First-principles data

compound, symmetry, functional, low-frequency dielectric constant
AlGaZn3Se6, R3, r2SCAN, 9.2